{"compound": "amorphous Si₃N₄ with 4.3 NH₂ and 4.3 NH per 100 Å² of surface", "system": "reaction N-H* + Hf(OtBu)4 → N-Hf(OtBu)3* + tBuOH (Hf(OtBu)4 = tetrakis(tert-butoxo)hafnium) at a full inhibitor layer of acetic acid (bound by AcOH + NH2* → C2H3O2* + NH3; 4.3 per nm²), 1.16 nm² cell, gas at 10 Pa", "method": "transition-state theory on r2SCAN+rVV10", "remark": "not checked against measurements; crowded by its periodic images; from a constrained structure, not a true saddle; its edge-sharing tetrahedra may be unusually reactive; one patch of a glass that a learned potential made; the slab has a lower form; with estimated vibrations", "common logarithm of the net per-site reaction rate in s⁻¹ at 150 °C, competition from other reactions ignored": -25.3, "common logarithm of the net per-site reaction rate in s⁻¹ at 250 °C, competition from other reactions ignored": -21.8, "common logarithm of the net per-site reaction rate in s⁻¹ at 350 °C, competition from other reactions ignored": -19.4}
{"compound": "amorphous SiO₂ with 4.1 OH/nm²", "system": "reaction [C4H7O2]* + MoCl5 → Cl* + [C4H7O2]MoCl4 at a full inhibitor layer of butanoic acid (bound by nPrCOOH + OH* → C4H7O2* + H2O; 3.4 per nm²), 1.45 nm² cell, gas at 10 Pa", "method": "transition-state theory on rev-vdW-DF2//r2SCAN+rVV10", "remark": "not checked against measurements; an unconfirmed saddle; one patch of a glass that a learned potential made; the separated products may be too high; the slab has a lower form; with estimated vibrations", "common logarithm of the net per-site reaction rate in s⁻¹ at 250 °C, competition from other reactions ignored": -8.8, "common logarithm of the net per-site reaction rate in s⁻¹ at 400 °C, competition from other reactions ignored": -7.0, "common logarithm of the net per-site reaction rate in s⁻¹ at 550 °C, competition from other reactions ignored": -5.8}